Calculated properties

Zr3Se, (110) film, about 8 Å thick, with Hf for the outermost Zr by GGA-PBEsol -> mean distance to the nearest neighbour 2.762 Å, height between the outermost atoms 5.507 Å, distance from a replaced site to the nearest atom of the rest of the film 2.690 Å
MoTa2HfC3 (11-20) surface in R3m, rhombohedral, film thickness 6.2 Å by r2SCAN meta-GGA -> mean distance to the nearest neighbour 2.076 Å, distance between the film's outermost nuclei 4.669 Å, shortest distance between two atoms 1.970 Å
BiCu2Sc2 (1 0 1) surface in P4/mbm, tetragonal, film thickness 10.0 Å by r2SCAN meta-GGA -> mean distance to the nearest neighbour 2.565 Å, distance between the film's outermost nuclei 8.970 Å, shortest distance between two atoms 2.374 Å
NbFr2Br6 (1 1 0) surface in Fm-3m, cubic, film thickness 7.6 Å by r2SCAN meta-GGA -> mean distance to the nearest neighbour 2.840 Å, distance between the film's outermost nuclei 7.367 Å, shortest distance between two atoms 2.545 Å